When a Pt-for-Si substitution (Pt_{Si}) in 4H-silicon carbide (4H host, defect with net charge +2 on the hexagonal silicon lattice site) is calculated with r2SCAN, the isotropic on-site force constant of Pt is 19.5 eV/Å².